Computed values

FeIr2 in Cmcm, orthorhombic | r2SCAN with spin–orbit coupling | Fe orbital moment for magnetization along [0 −0.31 1] 0.098 μB | m_L(Fe) with spins along the a direction 0.086 μB